decomposition of adsorbed CCCC to adsorbed CCC and adsorbed atomic carbon on Si-terminated NiSi2(111)
functional: r2SCAN+rVV10//rev-vdW-DF2
remark: the same calculation in rev-vdW-DF2 missed its lab check; the surface itself rearranges; a much lower path may exist
activation energy from the adsorbed reactant: 2.42 eV

elementary step Al(CH3)3I* + * → Al(CH3)3* + I* on Mo(110)
functional: r2SCAN+rVV10//rev-vdW-DF2
remark: the same calculation in rev-vdW-DF2 missed its lab check; an adsorbate has partly split; a pose with a barely broken bond is lower; further bonds break past the saddle
activation energy from the adsorbed reactant: 0.06 eV

surface reaction SiClF_ad → SiCl_ad + F_ad on Si-precovered, Si-terminated C54-TiSi2(111) (17.6 Si_ad nm⁻²), supercell area of 1.36 nm²
functional: rev-vdW-DF2
remark: this method missed its lab check on clean surfaces' barriers; the surface itself rearranges; the layer rearranges into a lower form than its reference; the layer has a lower arrangement that the search missed; the search may have missed a lower arrangement of the layer
activation energy from the adsorbed reactant: 1.06 eV

dissociation step *CHNH2 → *NH2 + *CH on the (111) facet of Rh
functional: r2SCAN+rVV10//rev-vdW-DF2
remark: the same calculation in rev-vdW-DF2 missed its lab check; the slab's lower magnetic state isn't used
activation energy from the adsorbed reactant: 1.08 eV

cyclo[CH(CH2CH3)CH2CH2CH2CH2CH2]* + * → cyclo[C(CH2CH3)CH2CH2CH2CH2CH2]* + H* over Ru(10-15)
functional: rev-vdW-DF2
remark: this method missed its lab check
activation energy from the adsorbed reactant: 0.61 eV
transition-state energy referenced to the vapor-phase reactant: -0.54 eV

elementary step CH3CH2CH3* + * → CH3CH2CH2* + H* on Ir(111)
functional: optB88-vdW//rev-vdW-DF2
remark: the same calculation in rev-vdW-DF2 missed its lab check
activation energy from the adsorbed reactant: 0.70 eV
transition-state energy referenced to the vapor-phase reactant: 0.21 eV

reaction SiBr* → Br* + Si* on Mo/Si-terminated tetragonal MoSi2(110)
functional: optB88-vdW//rev-vdW-DF2
remark: the same calculation in rev-vdW-DF2 missed its lab check
activation energy from the adsorbed reactant: 0.02 eV

C2H5* → C2H4* + H* on the Ni/Si-terminated NiSi(010) surface (lattice parameters b < a < c)
functional: r2SCAN+rVV10//rev-vdW-DF2
remark: the same calculation in rev-vdW-DF2 missed its lab check
activation energy from the adsorbed reactant: 1.35 eV

CH3CH2CHC(a) → CH3CHCHC(a) + H(a) on CoSi(100)-Co/Si
functional: RPBE//rev-vdW-DF2
activation energy from the adsorbed reactant: 0.75 eV

reaction CH3CNCH3* → CH3NCCH2* + H* on Ru/Si-terminated CsCl-type RuSi(110)
functional: RPBE//rev-vdW-DF2
activation energy from the adsorbed reactant: 1.35 eV

the reaction Al(CH3CH(CH2)CH3)2(CH2CHCH2)* → Al(CH3CH(CH2)CH3)(CH2CHCH2)* + CH3CH(CH2)CH3* on Al/Ni-terminated NiAl(110)
functional: rev-vdW-DF2
remark: this method missed its lab check; the barrier may be far too high, as the path may not begin at the reactant's lowest pose
activation energy from the adsorbed reactant: 0.39 eV
transition-state energy referenced to the vapor-phase reactant: -1.20 eV

reaction Ti(CH3CH(CH3)O)3(NH3)* → Ti(CH3CH(CH3)O)3(NH2)* + H* on N/Ti-terminated TiN(100)
functional: rev-vdW-DF2
remark: this method missed its lab check
activation energy from the adsorbed reactant: 0.59 eV

the reaction AlF3* → AlF2* + F* on Al-terminated γ-TiAl(110)
functional: RPBE//rev-vdW-DF2
activation energy from the adsorbed reactant: 0.68 eV
transition-state energy referenced to the vapor-phase reactant: -0.97 eV